Simulation summary

With r2SCAN+SOC, we obtain for a neutral In interstitial in Hf2InN (P63/mmc) (32-atom cell, from the pure elements) (remark: doubtful: it includes the strain energy of another functional's geometry) a defect formation energy of 5.12 eV.
Calculations on a neutral Al vacancy in trigonal intermetallic Y3IrNi2Al3 (P31m, no. 157) (27-atom supercell, referenced to the pure elements) with HSE06 (remark: doubtful: it includes the strain energy of another functional's geometry) yield a defect formation energy of 2.14 eV.
Calculations on a neutral S antisite on the P site in a sheet of AuPS2 (32-atom supercell, referenced to the pure elements) with LDA (remark: doubtful: it includes the strain energy of another functional's geometry) yield a defect formation energy of 1.61 eV.
With PBEsol, we obtain for a neutral Ga vacancy (6-fold site) in MgZnGa4O8 (R3m) (56-atom cell, from the pure elements) a defect formation energy of 9.00 eV.
Calculations on a neutral Ca vacancy in orthorhombic CaCuO2 (calcium copper oxide) (Cmmm, no. 65) (32-atom supercell, referenced to the pure elements) with BEEF-vdW (remark: doubtful: it includes the strain energy of another functional's geometry) yield a defect formation energy of 7.25 eV.
Calculations on a neutral Pt antisite on the Bi site in hexagonal intermetallic BaPtBi (P-6m2, no. 187) (24-atom supercell, referenced to the pure elements) with PBEsol yield a defect formation energy of 1.15 eV.
With r2SCAN+rVV10, we obtain for a neutral Si antisite on the Al site in trigonal YAlSi (yttrium aluminum silicide) (P31m, no. 157) (54-atom supercell, referenced to the pure elements) a defect formation energy of 0.63 eV.
Calculations on neutral interstitial Zr in rhombohedral Zr4O (zirconium oxide) (R-3, no. 148) (in the zirconium-rich limit, using a cell of 30 atoms) with r2SCAN+SOC (remark: doubtful: it includes the strain energy of another functional's geometry) yield a defect formation energy of 3.08 eV.
With SCAN+rVV10, we obtain for a neutral Zn vacancy (site 1 of 3) in CdZn3Te4 (P1) (32-atom cell, from the pure elements) (remark: doubtful: it includes the strain energy of another functional's geometry) a defect formation energy of 2.54 eV.
With SevenNet-0 (machine-learned potential), we obtain for a neutral S-on-Se antisite (site 1 of 2) in Cd4SSe2Te (R3m) (32-atom cell, from the pure elements) a defect formation energy of 0.03 eV.
Calculations on a neutral O vacancy (next to 2 Ge and 1 Sc) in monoclinic Sc4GeO8 (C2/m, no. 12) (26-atom supercell, referenced to the pure elements) with r²SCAN yield a defect formation energy of 4.65 eV.
Calculations on a neutral S vacancy (site 5 of 10) in KTaS5 (P21/c) (56-atom cell, from the pure elements) with r²SCAN yield a defect formation energy of 0.52 eV.
With SevenNet-l3i5 (machine-learned potential), we obtain for a neutral Hg-on-S antisite (site 3 of 3) in HgZn3S3Se (R3m) (32-atom cell, from the pure elements) a defect formation energy of 1.89 eV.
With LAK, we obtain for a neutral Zn-on-Zr antisite in HfZrZn4 (F-43m) (24-atom cell, from the pure elements) (remark: doubtful: it includes the strain energy of another functional's geometry) a defect formation energy of 0.36 eV.
Calculations on a neutral Mo antisite on the Zr site (site 2 of 2) in rhombohedral Hf2Zr2MoC5 (hafnium zirconium molybdenum carbide) (R3m, no. 160) (30-atom supercell, referenced to the pure elements) with r2SCAN+D3(BJ)-ATM yield a defect formation energy of 2.25 eV.
Calculations on a neutral Ti antisite on the Hf site in orthorhombic HfTi2SiO8 (Cmm2, no. 35) (48-atom supercell, referenced to the pure elements) with PBEsol yield a defect formation energy of 0.90 eV.
With PET-OMat-S (machine-learned potential), we obtain for a neutral Mo vacancy in rhombohedral intermetallic V3Mo3Sn2 (R32, no. 155) (32-atom supercell, referenced to the pure elements) a defect formation energy of 2.07 eV.
Calculations on a neutral Ge interstitial in Ca3In4Ge2 (P31m) (27-atom cell, from the pure elements) with r²SCAN yield a defect formation energy of 1.94 eV.
Calculations on a neutral Sn vacancy (site 1 of 6) in Sn3Ge2 (Cm) (30-atom cell, Ge-rich) with LDA (remark: doubtful: it includes the strain energy of another functional's geometry) yield a defect formation energy of 1.93 eV.
With LDA, we obtain for a neutral B vacancy in tetragonal LiYB4H16 (P-42m, no. 111) (44-atom supercell, referenced to the pure elements) (remark: doubtful: it includes the strain energy of another functional's geometry) a defect formation energy of 2.62 eV.
Calculations on a neutral S vacancy in tetragonal Na6S2O9 (I4/mmm, no. 139) (34-atom supercell, referenced to the pure elements) with HSE06 yield a defect formation energy of 15.14 eV.
Calculations on a neutral N interstitial in cubic K2ZrTaO6 (potassium zirconium tantalum oxide) (Fm-3m, no. 225) (30-atom supercell, referenced to the pure elements) with PET-MAD-S 1.6 (machine-learned potential) yield a defect formation energy of 0.23 eV.
Calculations on a neutral C vacancy in C (Fd-3m) (54-atom cell, from the pure elements) with SCC-DFTB (tight binding) yield a defect formation energy of 6.83 eV. As measured, C (graphite, P63/mmc) has a vacancy formation energy of 7 eV (for C).
With HSE06, we obtain for a neutral Te vacancy (5-fold site) in triclinic scandium(III) telluride (P-1, no. 2) (in the tellurium-rich limit, using a cell of 30 atoms) (remark: doubtful: it includes the strain energy of another functional's geometry) a defect formation energy of 4.00 eV.
Calculations on a neutral Se vacancy (site 1 of 2) in trigonal Cd5ZnS2Se4 (P31m, no. 157) (36-atom supercell, referenced to the pure elements) with r²SCAN yield a defect formation energy of 3.09 eV.
Calculations on a neutral Bi vacancy (site 2 of 3) in monoclinic Sc3Bi2Se (scandium bismuth selenide) (C2/m, no. 12) (36-atom supercell, referenced to the pure elements) with HSE06 (remark: doubtful: it includes the strain energy of another functional's geometry) yield a defect formation energy of 2.84 eV.
With mBEEF, we obtain for a neutral Ga-on-As antisite (site 1 of 6) in In6GaPAs6 (R3m) (42-atom cell, from the pure elements) (remark: doubtful: it includes the strain energy of another functional's geometry) a defect formation energy of 2.09 eV.
Calculations on a neutral W antisite on the Au site in tetragonal intermetallic WPt6Au (P4/mmm, no. 123) (32-atom supercell, referenced to the pure elements) with r²SCAN yield a defect formation energy of -0.17 eV.
Calculations on a neutral F interstitial in trigonal Sn2GeS2Se4 (P3m1, no. 156) (36-atom supercell, referenced to the pure elements) with rVV10 (remark: doubtful: the cells may differ in a second way, such as a distortion that only some of them made, so their differences needn't come from the stated change) yield a defect formation energy of -3.13 eV.
Calculations on a neutral Al antisite on the Cu site (next to 8 Al and 4 Pt) in tetragonal intermetallic Pt3Cu2Al3 (P4mm, no. 99) (32-atom supercell, referenced to the pure elements) with HSE06 (remark: doubtful: it includes the strain energy of another functional's geometry) yield a defect formation energy of -0.66 eV.
Calculations on a neutral Hf antisite on the Al site (next to 3 Al, 8 Co and 3 Hf) in trigonal intermetallic HfCo3Al2 (P-3m1, no. 164) (36-atom supercell, referenced to the pure elements) with r2SCAN+rVV10 (remark: doubtful: it includes the strain energy of another functional's geometry) yield a defect formation energy of 0.55 eV.
Calculations on a neutral Si vacancy (next to 1 Mo, 1 Nb, 5 Si and 3 W) in orthorhombic Nb2WMoSi8 (niobium tungsten molybdenum silicide) (Cmm2, no. 35) (36-atom supercell, referenced to the pure elements) with MACE-MPA-0 (machine-learned potential) yield a defect formation energy of 1.97 eV.